Task: estimate the hybrid DFT (HSE06) result for a neutral selenium vacancy (site 4 of 6) in PdZrMoSe₆ [Cm, monoclinic] (27-atom cell, from the pure elements) (remark: doubtful: it includes the strain energy of another functional's geometry).
Answer: formation enthalpy 0.75 eV

Q: What does DFT (r2SCAN) give for NbRhAl₂ [Cmmm, orthorhombic]?
A: The calculated band gap is 0.00 eV.

Q: What does hybrid DFT (HSE06) give for a neutral indium vacancy (site 1 of 5) in Ba₂AgIn₇ [P4̄m2, tetragonal] (30-atom cell)?
A: The D(E) averaged from about 0.4 eV below to about 0.4 eV above EF is 0.369 states/eV per atom.

Task: estimate the DFT (PBEsol) result for MnIrCoGe [F-43m].
Answer: length of lattice vector a 5.881 Å

Q: What does DFT (PBEsol) give for Zn₆S₂SeTe₃ [Cm, monoclinic]?
A: The harmonic mean of the directional hole effective masses is 0.215 m_0.

Q: What does hybrid DFT (HSE06) give for the (010) surface of In5PAs3Sb [Imm2] (8.7 Å film)?
A: The electron affinity (EA) is 3.81 eV.

Q: What does PET-OMat-S (machine-learned potential) give for the (110) face of MgIrCoAl [F4̄3m, cubic] (4.2 Å film)?
A: The surface energy per unit area is 1.52 J/m2.

Q: What does DFT (r2SCAN) give for a substitutional yttrium impurity at the indium site in zinc blende InP (1 in 16)?
A: The calculated widest gap in the density of states around EF is 1.215 eV and the calculated energy gap between occupied and unoccupied states is 1.215 eV.
Experiment gives undoped InP (sphalerite, F-43m) a band gap of 1.35 eV (at Γ).

Q: What does HSE12+SOC give for a substitutional molybdenum impurity at the silicon site in TiSi₂ [P3₂12, trigonal] (1 in 18)?
A: The D(E) averaged from about 0.4 eV below to about 0.4 eV above EF is 0.330 states/eV per atom.

Q: What does PET-MAD-S 1.6 (machine-learned potential) give for La8SiGeP4Se2 [P-1]?
A: The G_VRH is 36.92 GPa, the aggregate Young's modulus Y (VRH) is 92.69 GPa, the maximum zone-centre vibrational frequency of the computational cell is 254.4 1/cm, the formation energy referenced to the P1̄ phases of La₄GeP₂Se and La₄SiP₂Se is 1.105 meV/atom, the Poisson's ratio νH in the Hill approximation is 0.255 and the longitudinal sound speed in the polycrystalline material is 4.548 km/s.

Task: estimate the hybrid DFT (HSE06) result for the (110) surface of RuRh4Al5 [P4/mmm] (6.3 Å film).
Answer: D(E) averaged from about 0.2 eV below to about 0.2 eV above EF 0.274 states/eV per atom

Task: estimate the hybrid DFT (HSE06) result for N substituting for S (site 2 of 4) in SrB2S4 [Cc] (1 in 24).
Answer: length of lattice vector a 6.495 Å, length of lattice vector b 15.53 Å, unit cell dimension c 5.870 Å, average nearest-neighbor distance at the 2-coordinate dopant site 1.479 Å and volumetric strain based on volume per atom -0.755 %

Q: What does PET-OMAD-S (machine-learned potential) give for the (010) face of Ta₂Nb₇ [C2/m, monoclinic] (9.3 Å film)?
A: The surface energy per unit area is 2.21 J/m2.

Task: estimate the PET-MAD-S 1.6+D3(BJ) (machine-learned potential) result for the (110) face of Ca₂MgPAs [Cmc2₁, orthorhombic] (12.2 Å film).
Answer: surface energy per unit area 1.35 J/m2

Task: estimate the AM05 result for SrTiF5 [C2/c].
Answer: largest on-site spin moment 0.921 μ_B

Q: What does DFT-LDA give for Si substituting for P (next to 4 Al) in InGaAl2P4 [P2221] (1 in 16) (remark: doubtful: it includes the strain energy of another functional's geometry)?
A: The substitution energy is 2.46 eV.

Task: estimate the SCAN result for Sb substituting for Te (next to 3 Pb and 3 Sn) in Pb3SnTe4 [R-3m] (1 in 16) (remark: doubtful: the cells may differ in a second way, such as a distortion that only some of them made, so their differences needn't come from the stated change).
Answer: calculated widest gap in the density of states around EF 0.515 eV and calculated energy gap between occupied and unoccupied states 0.000 eV

Task: estimate the mBEEF result for Mo3Al8 [C2/m] (remark: doubtful: the average over energy may be far from the value at the Fermi level itself, and can even change the other way).
Answer: D(E) averaged from about 0.4 eV below to about 0.4 eV above EF 0.157 states/eV per atom

Task: estimate the SevenNet-0 (machine-learned potential) result for Ca3Mg2NbO6 [C2].
Answer: bulk modulus 119 GPa

Q: What does r2SCAN+D3(BJ) give for Hf₅SSe₉ [Cm, monoclinic] (remark: doubtful)?
A: The electron effective mass m* is 0.51 m_0.

Task: estimate the DFT (r2SCAN) result for a substitutional aluminum impurity at the nickel site in Mn₃Ni [Fmmm, orthorhombic] (1 in 8) (remark: doubtful).
Answer: substitution energy 2.00 eV

Task: estimate the hybrid DFT (HSE06) result for the (010) surface of Pb4SnSe2Te3 [Cm] (4.4 Å film).
Answer: electron affinity (EA) 3.29 eV

Task: estimate the rMS-RPBEl result for BaSrPt [P3m1].
Answer: D(E) averaged from about 0.4 eV below to about 0.4 eV above EF 0.489 states/eV per atom

Q: What does DFT (PBEsol) give for a neutral lead vacancy in Pb₂CdS₃ [P3̄m1, trigonal] (24-atom cell) (remark: doubtful)?
A: The calculated energy gap between occupied and unoccupied states is 0.000 eV.